We ran PBEsol on trigonal Mg3Co2Ru (#164) and found that its shear modulus of elasticity is 38 GPa and its Young's modulus of elasticity is 102 GPa. When orthorhombic GeSe3S (#40) is calculated with r2SCAN+rVV10, the volume per atom is 27.7 A^3/atom. When MgB10H8 (C2/c) is calculated with the RPA on the volume (on r2SCAN's orbitals), the equilibrium volume V_0 within the random phase approximation (RPA) is 13.66 A^3/atom. We ran r²SCAN on tetragonal Sr2YF7 (#79) and found that its volume per atom is 13.9 A^3/atom. We ran r²SCAN on triclinic Li7Nb12O24 (#2) (remark: the magnetic order is undecided) and found that its largest site-resolved magnetic moment is 0.17 μB, its volume magnetization μ_0M is 0.06 T and its absolute spin polarisation at the Fermi level is 27 %. When the (10-10) surface of FeNi3 (P63/mmc) is calculated with r²SCAN, the workfunction is 4.58 eV. We ran r²SCAN on cubic Re2Co21B6 (#225) and found that its largest site-resolved magnetic moment is 2.11 μB, its volume magnetization μ_0M is 0.99 T, its absolute spin polarisation at the Fermi level is 56 % and its lowest energy among non-FM spin configurations, referenced to FM is 19 meV per magnetic atom. We ran r2SCAN+rVV10 on orthorhombic RbBC7 (#40) and found that its ΔH_f is -0.12 eV per atom. We ran r²SCAN on Zr2Fe5SnB2 (P4/mbm) and found that its density is 7.72 g/cm³, its energy relative to the most stable decomposition products is 217 meV/atom, its cohesive energy E_c is 5.26 eV per atom and its density of states at the Fermi level is 0.64 per eV per atom. We ran r²SCAN on tetragonal Sc2Ir4PtBeB2 (#127) and found that its density is 14.03 g/cm³, its cohesive energy E_c is 6.70 eV per atom and its density of states at the Fermi level is 0.184 per eV per atom. When rhombohedral Y7B3 (#166) is calculated with r²SCAN, the volume per atom is 26.7 A^3/atom. We ran r2SCAN+U on rhombohedral lanthanum titanium trioxide (LaTiO3) (#167) and found that its net magnetic moment μ is 0.00 Bohr magnetons per atom. Experiment gives LaTiO3 (phase not stated) a saturation moment per atom of 0.0014 μB (polycrystal, 4.2 K, weak ferromagnet, approximate value).